Calculated properties

We ran DFT-PBEsol on gadolinium yttrium germanide (GdYGe2) in #38 (biaxially strained by +1% in the (100) plane, cell otherwise fixed) and found that its average nearest-neighbour interatomic distance is 2.818 angstrom, its minimum first-shell coordination distance d_min of Gd is 2.976 angstrom and its maximum distance from Gd to its first-shell neighbors is 3.228 angstrom.

We ran DFT-PBEsol on silica (SiO2) in #40 (biaxially strained by +2% in the (100) plane, cell otherwise fixed) and found that its average nearest-neighbour interatomic distance is 1.619 angstrom, its minimum first-shell coordination distance d_min of Si is 1.618 angstrom and its maximum distance from Si to its first-shell neighbors is 1.620 angstrom.

We ran DFT-PBEsol on ZrTiSi4 in Amm2 (+2.4% biaxial strain in the (001) plane, other dimensions held) and found that its average nearest-neighbour interatomic distance is 2.578 angstrom, its minimum first-shell coordination distance d_min of Si is 2.435 angstrom and its maximum distance from Si to its first-shell neighbors is 3.111 angstrom.

When a nanosheet of Pt4S5Te2Se is calculated with DFT-PBE, the average nearest-neighbour interatomic distance is 2.452 angstrom, the distance between the outermost atomic planes is 3.026 angstrom, the length of lattice vector a is 3.688 angstrom, the lattice constant b is 12.78 angstrom and the mean bond length between the Pt site and its 6 nearest neighbours is 2.495 angstrom.

We ran DFT-PBE on intermetallic Co3Ir in #25 (biaxially strained by +3% in the (001) plane, cell otherwise fixed) and found that its average nearest-neighbour interatomic distance is 2.568 angstrom, its minimum first-shell coordination distance d_min of Co is 2.549 angstrom and its maximum distance from Co to its first-shell neighbors is 2.688 angstrom.

We ran DFT-PBE on W2TeO9 in Cmmm (+1.5% shear strain between [100] and [001]) and found that its average nearest-neighbour interatomic distance is 1.917 angstrom, its minimum first-shell coordination distance d_min of W is 1.915 angstrom and its maximum distance from W to its first-shell neighbors is 1.920 angstrom.

When Sc2AlN3 in R3 (on the lattice of Ga2AlN3) is calculated with DFT-PBE, the average nearest-neighbour interatomic distance is 1.897 angstrom and the mean bond length between the Sc site and its 4 nearest neighbours is 2.001 angstrom.

When a sheet of Hf2ZrSnS8 (on the lattice of Hf2TiSnS8) is calculated with DFT-PBEsol, the average nearest-neighbour interatomic distance is 2.514 angstrom, the distance between the outermost atomic planes is 3.253 angstrom and the mean bond length between the Zr site and its 6 nearest neighbours is 2.534 angstrom.

When WMoRu6 in P-6m2 (-2.25% uniaxial strain along [1-100], other dimensions held) is calculated with DFT-PBE, the average nearest-neighbour interatomic distance is 2.685 angstrom, the minimum first-shell coordination distance d_min of Ru is 2.684 angstrom and the maximum distance from Ru to its first-shell neighbors is 2.764 angstrom.

We ran rev-vdW-DF2 on nickel bromide (NiBr2) in #136 (in the CrBr2 lattice) and found that its average nearest-neighbour interatomic distance is 2.468 angstrom and its mean bond length between the Ni site and its 4 nearest neighbours is 2.468 angstrom.

When BaCuSF in P4/nmm (on the lattice of BaCuSeF) is calculated with DFT (LDA), the average nearest-neighbour interatomic distance is 2.506 angstrom and the mean bond length between the S site and its 4 nearest neighbours is 2.410 angstrom.

We ran DFT-PBE on scandium copper aluminum oxide (ScCu2AlO4) in #164 (in the ScCu2GaO4 lattice) and found that its average nearest-neighbour interatomic distance is 1.926 angstrom and its mean bond length between the Al site and its 6 nearest neighbours is 2.031 angstrom.

We ran DFT-PBEsol on titanium cobalt nickel silicide (Ti3Co2NiSi3) in #38 (+3% strain along the [100] axis, no transverse cell relaxation) and found that its average nearest-neighbour interatomic distance is 2.407 angstrom, its minimum first-shell coordination distance d_min of Ti is 2.574 angstrom and its maximum distance from Ti to its first-shell neighbors is 3.098 angstrom.

When MgSn5O6 in P4mm (+1.5% biaxial strain in the (001) plane, other dimensions held) is calculated with r²SCAN+D3(BJ), the average nearest-neighbour interatomic distance is 2.171 angstrom, the minimum first-shell coordination distance d_min of Mg is 1.980 angstrom and the maximum distance from Mg to its first-shell neighbors is 1.980 angstrom.

When wurtzite ZnSe in P63mc (+1% uniaxial strain along [0001], other dimensions held) is calculated with DFT-PBEsol, the average nearest-neighbour interatomic distance is 2.444 angstrom, the minimum first-shell coordination distance d_min of Se is 2.444 angstrom and the maximum distance from Se to its first-shell neighbors is 2.456 angstrom.

When intermetallic Ta2WRu in #123 (+3% strain along the [110] axis, no transverse cell relaxation) is calculated with DFT-PBEsol, the average nearest-neighbour interatomic distance is 2.748 angstrom, the minimum first-shell coordination distance d_min of Ta is 2.746 angstrom and the maximum distance from Ta to its first-shell neighbors is 2.809 angstrom.

When Zn2AsBr in #160 (applied [0001]–[1-100] shear of +2.25%) is calculated with DFT (LDA), the average nearest-neighbour interatomic distance is 2.395 angstrom, the minimum first-shell coordination distance d_min of Zn is 2.311 angstrom and the maximum distance from Zn to its first-shell neighbors is 2.343 angstrom.

We ran DFT-r2SCAN on tantalum tungsten nitride (TaWN2) in #8 (in the TaNbN2 lattice) and found that its average nearest-neighbour interatomic distance is 1.979 angstrom and its mean bond length between the W site and its 4 nearest neighbours is 2.039 angstrom.

When lanthanum cobalt phosphide (LaCo2P2) in #139 (in the LaCo2B2 lattice) is calculated with DFT-PBE, the average nearest-neighbour interatomic distance is 2.300 angstrom and the mean bond length between the P site and its 4 nearest neighbours is 2.151 angstrom.

When Sn2SSeTe2 in #156 (in the Pt2SSeTe2 lattice) is calculated with rev-vdW-DF2, the average nearest-neighbour interatomic distance is 2.721 angstrom and the mean bond length between the Sn site and its 6 nearest neighbours is 2.747 angstrom.

We ran DFT-PBEsol on intermetallic AuCuSn2 in #162 (+2.4% strain along the [1-100] axis, no transverse cell relaxation) and found that its average nearest-neighbour interatomic distance is 2.696 angstrom, its minimum first-shell coordination distance d_min of Sn is 2.767 angstrom and its maximum distance from Sn to its first-shell neighbors is 2.859 angstrom.

When barium strontium oxide (BaSrO2) in #166 (biaxially strained by -4.5% in the (0001) plane, cell otherwise fixed) is calculated with DFT-PBE, the average nearest-neighbour interatomic distance is 2.594 angstrom, the minimum first-shell coordination distance d_min of Ba is 2.693 angstrom and the maximum distance from Ba to its first-shell neighbors is 2.693 angstrom.

We ran DFT-r2SCAN on barium lead hafnium oxide (BaPbHf2O6) in #123 (biaxially strained by -2.4% in the (001) plane, cell otherwise fixed) and found that its average nearest-neighbour interatomic distance is 2.205 angstrom, its minimum first-shell coordination distance d_min of Ba is 2.867 angstrom and its maximum distance from Ba to its first-shell neighbors is 2.903 angstrom.

We ran DFT-PBE on Hf3Zr4Ge in Pmm2 (on the lattice of Hf3Zr4Sn) and found that its average nearest-neighbour interatomic distance is 3.095 angstrom and its mean bond length between the Ge site and its 12 nearest neighbours is 3.144 angstrom.